compound, symmetry, system, method, remark, result
CuNbO3, "C2/m, No. 12", "(110) slab, on: cation", r2SCAN meta-GGA, -, adsorption energy E_ads of CO on a surface metal or metalloid cation -0.37 eV; adsorption energy E_ads of H2O on a surface metal or metalloid cation -0.72 eV; adsorption energy difference (CO minus H2O) at a metal or metalloid cation site 0.34 eV
O20Sr5Ta6, "P-1, No. 2", -, r2SCAN meta-GGA, -, ΔE_f -3.30 eV per atom
ordered Mg0.5Zn0.5As, "P21/c, No. 14", -, r2SCAN+rVV10, -, volume 20.5 Å³/atom
MnNaO4Y, "Pbcm, No. 57", -, r2SCAN meta-GGA, the magnetic order is undecided, largest site-resolved magnetic moment 2.26 μ_B; magnetization 0.43 T; energy of the lowest non-ferromagnetic order relative to the ferromagnetic state 0.0 meV per magnetic atom
ordered GeTe0.25Se0.75, "Pmn21, No. 31", neutral Te vacancy (VTe), r2SCAN+rVV10, -, total magnetic moment change ΔM upon vacancy formation 0.00 μ_B
NiAuSn8, C222, -, r2SCAN meta-GGA, -, ΔE_f 0.01 eV per atom
Sc4MgCl, P-6m2, -, r2SCAN+rVV10, -, net magnetization 0.33 μB/atom
ordered Ge0.875Si0.125O2, "Fmmm, No. 69", -, HSE06 hybrid DFT, -, calculated band gap 4.07 eV
Co17Ni12, I-43m, -, r2SCAN meta-GGA, -, net magnetization 1.38 μB/atom
BrGaI2V, "Cmcm, No. 63", -, HSE06 hybrid DFT, -, "calculated smallest direct band-gap energy E_g,dir 2.47 eV"
Ir3Si5, "P21/c, No. 14", -, r2SCAN meta-GGA, -, ΔE_f -0.67 eV per atom
Hg2Mn3O8, "C2/m, No. 12", -, r2SCAN+U, -, compression modulus 145 GPa
Al2Ca3Hf2O12Si, "I41/acd, No. 142", -, HSE06 hybrid DFT, -, calculated band gap 6.34 eV
Lu2MoO6, "C2/c, No. 15", -, r2SCAN meta-GGA, -, net magnetization 0.00 μB/atom
HgO6Sb2, "P-31m, No. 162", (0001) slab, r2SCAN+rVV10, -, valence band maximum below the vacuum level 7.49 eV
GeSbO3(AsO4), P-1, -, r2SCAN+rVV10, -, average electron effective mass 0.45 mₑ
Ge2N8SiTiZn4, "P1, No. 1", -, "r2SCAN+U, scaled to measurement", -, photoluminescence (PL) emission energy of divalent manganese from r2SCAN with a Hubbard U correction 2.17 eV
S4SrZn3, "I-42m, No. 121", -, r2SCAN+rVV10, -, volume 20.8 Å³/atom
Nb2O6Rh, "P42/mnm, No. 136", -, r2SCAN meta-GGA, -, volumetric mass density 6.18 g/cc; ΔE vs. competing phases 96 meV/atom; atomization energy per atom 6.25 eV per atom; total DOS at the Fermi energy 0.28 per eV per atom
BeCN2Si2, "Cm, No. 8", -, HSE06 hybrid DFT, -, "calculated smallest direct band-gap energy E_g,dir 3.75 eV; volumetric mass density 3.26 g/cc; ΔE vs. competing phases 49 meV/atom"
GdIn6GaSe20, P1, -, HSE06 hybrid DFT, -, calculated band gap 2.03 eV
C4Mo2SiTi3, "P63/mmc, No. 194", (10-12) slab, r2SCAN meta-GGA, -, surface energy γ 2.37 J m⁻²
LuTe3, P21/c, -, r2SCAN+rVV10, -, volume 33.5 Å³/atom
CsP2Ru2, "I4/mmm, No. 139", -, r2SCAN meta-GGA, -, net magnetization 0.00 μB/atom